Calculated properties

We ran PET-MAD-S 1.6 (machine-learned potential) on Ga3Al3Sb5As (#156) and found that its min. optical phonon freq. at Γ (imag. as negative) is 30.90 cm-1, its directionally averaged lattice thermal conductivity κL at 300 K is 25.37 W/m-K, its 300 K lattice thermal conductivity (LTC) transverse to the c axis is 29.13 W/m-K, its c-axis κ_lat at 300 K is 17.85 W/m-K and its average κL at 300 K (isotopically pure) is 25.77 W/m-K. We ran GGA-PBEsol on NbVW2 (Cmmm) and found that its min. optical phonon freq. at Γ (imag. as negative) is 87.00 cm-1, its electron-phonon coupling strength λ is 0.334 and its electronic MFP λe (T = 300 K) is 11.12 nm. We ran r²SCAN on TiAgAl (#194) and found that its min. optical phonon freq. at Γ (imag. as negative) is 82.43 cm-1. We ran HSE06 on V2W3 (R-3m) and found that its min. optical phonon freq. at Γ (imag. as negative) is 158.5 cm-1. We ran SevenNet-l3i5 (machine-learned potential) on NiLa3O (#221) and found that its min. optical phonon freq. at Γ (imag. as negative) is -46.16 cm-1. When Co3Ni (#221) is calculated with GGA-PBEsol, the min. optical phonon freq. at Γ (imag. as negative) is 183.4 cm-1. When Pb2LaS3 (#164) is calculated with r²SCAN, the min. optical phonon freq. at Γ (imag. as negative) is 41.93 cm-1. We ran r²SCAN on Ca2FeCo3Si2P2 (C2) (-1.2% biaxial strain in the (001) plane) and found that its min. optical phonon freq. at Γ (imag. as negative) is 177.9 cm-1.